Computed values

rhombohedral AlBN2 in R3m, +0.5% isotropic strain within the (0001) plane
functional: GGA-PBE
cell parameter a: 2.880 angstrom
c-axis length: 14.04 angstrom
calculated density: 3.248 g/cm³
average nearest-neighbor distance: 1.653 angstrom
minimum distance from Al to its nearest neighbors: 1.819 angstrom
maximum distance from Al to its first-shell neighbors: 1.888 angstrom

rhombohedral SbBN2 in R3m, -2.4% isotropic strain within the (0001) plane
functional: GGA-PBEsol
cell parameter a: 2.816 angstrom
c-axis length: 17.59 angstrom
calculated density: 6.623 g/cm³
average nearest-neighbor distance: 1.716 angstrom
minimum distance from B to its nearest neighbors: 1.540 angstrom
maximum distance from B to its first-shell neighbors: 1.672 angstrom

hexagonal YNi2Al3 in P6/mmm, -4.5% isotropic strain within the (11-20) plane
functional: GGA-PBEsol
cell parameter a: 8.725 angstrom
c-axis length: 3.853 angstrom
calculated density: 5.420 g/cm³
average nearest-neighbor distance: 2.469 angstrom
minimum distance from Ni to its nearest neighbors: 2.354 angstrom
maximum distance from Ni to its first-shell neighbors: 2.513 angstrom
lab value: unstrained YNi2Al3 (HoNi2.6Ga2.4 type, P6/mmm): a = 9.02, c = 4.07 Å

orthorhombic W3MoGeSi7 in Amm2, +1.5% isotropic strain within the (010) plane
functional: r²SCAN
cell parameter a: 3.273 angstrom
cell parameter along the b axis: 6.410 angstrom
c-axis length: 15.94 angstrom
calculated density: 9.105 g/cm³
average nearest-neighbor distance: 2.616 angstrom
minimum distance from Ge to its nearest neighbors: 2.655 angstrom